Formula; Symmetry; Case; Functional; Remark; Result
Mg2SnSiN4; I-4; -; DFT-PBE; -; "hole mass (harmonic mean over directions) 1.091 m_e; shear modulus (Hill average) 77.53 GPa; Young's modulus (Hill average) 197.3 GPa; elastic constant C11 218.5 GPa; elastic constant C12 95.91 GPa"
ReVS3Te; Pmn21; -; PBE+D3(BJ); doubtful: the gap is so narrow that the bands may be inverted; hole mass (harmonic mean over directions) 1.359 m_e
W2SSe3; P2/m; isolated sheet, thickness 1 layer; GLLB-SC; -; hole mass (harmonic mean over directions) 0.445 m_e
ZnPS3; C2/m; isolated sheet, thickness 1 layer; BLYP+D3; -; hole mass (harmonic mean over directions) 0.478 m_e
NaLiAg6I8; F-43m; -; DFT-PBEsol; -; "hole mass (harmonic mean over directions) 0.526 m_e; energy of mixing from LiAg3I4 and NaAg3I4 in the P-43m structure 3.427 meV/atom"
Cd2Zn2Te3Se; R3m; -; DFT-PBEsol; -; hole mass (harmonic mean over directions) 0.177 m_e
InGaAlP3; P3m1; -; DFT (r2SCAN); -; hole mass (harmonic mean over directions) 0.275 m_e
BaSrZn2O2S2; Amm2; -; optB88-vdW; -; "hole mass (harmonic mean over directions) 0.655 m_e; energy of mixing from SrZnOS and BaZnOS in the Cmcm structure 5.973 meV/atom"
BePdF6; R-3; -; DFT (LDA); -; hole mass (harmonic mean over directions) 3.055 m_e
NaLi2CuTiSe4; P-42m; -; DFT (LDA); doubtful; hole mass (harmonic mean over directions) 1.036 m_e
alpha-MoTe2; -; isolated sheet, 3-layer-thick film; DFT (LDA); -; hole mass (harmonic mean over directions) 2.158 m_e
Ba2Pb2Hf2ZrTiO12; Fmmm; -; DFT-PBEsol; -; hole mass (harmonic mean over directions) 0.548 m_e
orthorhombic SiP2; Pbam; isolated sheet, 2-layer-thick film; DFT (LDA); -; hole mass (harmonic mean over directions) 1.133 m_e
Al2PAs; P1; -; DFT (r2SCAN); -; hole mass (harmonic mean over directions) 0.314 m_e
SrMgHfTiO6; Pmm2; -; rVV10; doubtful; hole mass (harmonic mean over directions) 1.701 m_e
NaLiSe; F-43m; -; DFT (LDA); -; hole mass (harmonic mean over directions) 0.664 m_e